1. MgCu$_{2}$SiTeSe$_{3}$ (Cm, #8), lithium on the magnesium site (LiMg): r2SCAN with HSE06 band edges acceptor level (0/1−) above E$_{v}$ 0.08 eV, acceptor level (0/1−) below E$_{c}$ 1.70 eV
2. aluminum nitride (AlN), oxygen on the nitrogen site complexed with zinc on the aluminum site (ON–ZnAl): PBE0 donor level (1+/0) above E$_{v}$ 0.56 eV
3. Sc2Te3 (Fddd), Hf on Sc's site, site 16g at 0.12 0.12 0.04: r2SCAN+rVV10 with HSE06 band edges donor level (1+/0) above E$_{v}$ 0.59 eV, donor level (1+/0) below E$_{c}$ 0.01 eV
4. BaYAgSe$_{3}$ (barium yttrium silver selenide) (Cmcm, #63), silver-on-barium antisite (AgBa): r2SCAN+rVV10 with HSE06 band edges acceptor level (0/1−) above E$_{v}$ 0.03 eV, acceptor level (0/1−) below E$_{c}$ 2.04 eV
5. Ca$_{2}$Ge$_{3}$O$_{8}$ (C2/m, #12), antimony on the germanium site (SbGe), 4h site at (0, 0.26, 0.5): DD-RSH-CAM transition level (1+/1−) above E$_{v}$ 5.67 eV, transition level (1+/1−) below E$_{c}$ 1.20 eV
6. MgMoO$_{4}$·H$_{2}$O (P$\bar{1}$, #2), magnesium self-interstitial (Mg$_{i}$): HSE (remark: further charges may be stable) double donor level (2+/1+) above E$_{v}$ 3.97 eV, double donor level (2+/1+) below E$_{c}$ 1.72 eV, donor level (1+/0) above E$_{v}$ 4.61 eV, donor level (1+/0) below E$_{c}$ 1.09 eV
7. SrSi$_{6}$N$_{8}$ (Imm2, #44), nitrogen vacancy (VN), Wyckoff position 4c at (0.21, 0, 0.56): DD-RSH-CAM (remark: further charges may be stable) double donor level (2+/1+) above E$_{v}$ 0.77 eV, double donor level (2+/1+) below E$_{c}$ 4.63 eV, donor level (1+/0) above E$_{v}$ 4.07 eV, donor level (1+/0) below E$_{c}$ 1.33 eV, acceptor level (0/1−) above E$_{v}$ 4.42 eV, acceptor level (0/1−) below E$_{c}$ 0.97 eV
8. ordered Mg$_{0.5}$Cd$_{0.5}$Te (P$\bar{4}$m2, #115), tellurium-on-cadmium antisite (TeCd): HSE (remark: further charges may be stable) double donor level (2+/1+) above E$_{v}$ 0.31 eV, double donor level (2+/1+) below E$_{c}$ 2.05 eV, donor level (1+/0) above E$_{v}$ 0.64 eV, donor level (1+/0) below E$_{c}$ 1.72 eV, transition level (0/2−) above E$_{v}$ 1.71 eV, transition level (0/2−) below E$_{c}$ 0.65 eV
9. bismuth telluride (Bi$_{2}$Te$_{3}$) (C2/m, #12), lead on the bismuth site (PbBi), on the 4i (0.23, 0, 0.69) site: HSE transition level (1+/1−) above E$_{v}$ 0.36 eV, transition level (1+/1−) below E$_{c}$ 0.18 eV
10. YSc$_{2}$N$_{3}$ (yttrium scandium nitride) (P$\bar{3}$m1, #164), sulfur on the nitrogen site (SN), 1b site (0, 0, 0.5): HSE donor level (1+/0) above E$_{v}$ 0.91 eV, donor level (1+/0) below E$_{c}$ 0.00 eV
11. palladium selenite (PdSeO$_{3}$) (C2/m, #12), hydrogen interstitial defect (H$_{i}$): HSE (remark: further charges may be stable) donor level (1+/0) above E$_{v}$ 1.61 eV, donor level (1+/0) below E$_{c}$ 0.58 eV
12. ZnMo$_{2}$O$_{7}$ (zinc molybdenum oxide) (P2$_{1}$, #4), hydrogen interstitial defect (H$_{i}$): r2SCAN with HSE06 band edges donor level (1+/0) above E$_{v}$ 3.48 eV, donor level (1+/0) below E$_{c}$ 1.37 eV, acceptor level (0/1−) above E$_{v}$ 4.57 eV, acceptor level (0/1−) below E$_{c}$ 0.28 eV